Calculated properties

GaN(0001) surface with hydrogen adatoms, reaction SiH4(g) + H* → SiH3* + H2(g) (exchange with a surface group; the molecule's Si atom gives one of its own H atoms to the leaving group, and takes the surface's) at a surface Ga atom, H on three top atoms in four, 1.05 nm² cell
functional: HSE06-D3(BJ)//r2SCAN+rVV10
remark: not checked against measurements
reactant adsorption energy (negative if bound): -0.70 eV
E_rxn (separated products vs. separated reactants): -0.28 eV
reaction energy from separated reactants to adsorbed products, before desorption: -0.53 eV
ΔE_des of the gaseous product: 0.25 eV